- amorphous SiO2 with 4.1 OH per nm², carrying the product of O-H* + Mo(MeCp)(CO)2(NO) → O-Mo(CO)2(NO)* + MeCpH, reaction Mo(CO)2(NO)* + H2 → Mo(CO)(NO)(H2)* + CO, 1.45 nm² cell, gas at 10 Pa: transition-state theory on ωB97M-V//r2SCAN+rVV10 (remark: not checked against measurements; one patch of a glass that a learned potential made; the saddle may be that of another motion; the slab has a lower form) activation energy for reaction out of the adsorbed state from the Arrhenius equation at 250 °C 1.18 eV, log10[k(250 °C)/s⁻¹] for the adsorbed precursor state reacting 1.8, log10 of the reverse rate constant in s⁻¹ at 250 °C 12.0, log10 of the reaction probability at 250 °C -10.8
- clean TiN (100) facet, reaction Mo(CO)6 → Mo(CO)5* + CO* at a full inhibitor layer of acetylacetone (enol) (bound by Hacac → C5H7O2* + ½ H2; 3.4 per nm²), at a gas pressure of 10 Pa, in a 1.78 nm² simulation cell: transition-state theory on rev-vdW-DF2//r2SCAN+rVV10 (remark: not checked against measurements; its electronic state is in doubt; with estimated vibrations) activation energy for reaction out of the adsorbed state from the Arrhenius equation at 250 °C 1.69 eV, log10[k(250 °C)/s⁻¹] for the adsorbed precursor state reacting -5.6, log10 of the one-way (forward) rate per site in s⁻¹ at 250 °C, with no reverse reaction -15.9
- clean (110) surface of tungsten, reaction [C4H9O3P]H* + MoF6 → [C4H9O3P]MoF5* + HF at a full inhibitor layer of butylphosphonic acid (bound by BuPO3H2 → PC4H10O3* + ½ H2; 5.4 per nm²), less one molecule per cell,, at a gas pressure of 10 Pa, in a 1.48 nm² simulation cell: transition-state theory on optB88-vdW//r2SCAN+rVV10 (remark: not checked against measurements; a higher saddle may lie on the way; an unconfirmed saddle; the reference layer relaxed to a lower form; with estimated vibrations) activation energy for reaction out of the adsorbed state from the Arrhenius equation at 400 °C 0.95 eV, log10[k(400 °C)/s⁻¹] for the adsorbed precursor state reacting 6.1, log10 of the reaction probability at 400 °C 0.0
- non-crystalline HfO<sub>2</sub> with 6.7 surface OH groups per square nanometer, reaction O-H* + Mo(NtBu)2(NMe2)2 → O-Mo(NtBu)2(NMe2)* + HNMe2 (Mo(NtBu)2(NMe2)2 = bis(tert-butylimido)bis(dimethylamido)molybdenum), at a gas pressure of 10 Pa, in a 2.39 nm² simulation cell: transition-state theory on ωB97M-V//r2SCAN+rVV10 (remark: r2SCAN+rVV10 missed its lab check on sticking probabilities; one patch of a glass that a learned potential made) activation energy for reaction out of the adsorbed state from the Arrhenius equation at 250 °C 0.30 eV, log10[k(250 °C)/s⁻¹] for the adsorbed precursor state reacting 10.4, log10 of the reverse rate constant in s⁻¹ at 250 °C 5.2, log10 of the reaction probability at 250 °C 0.0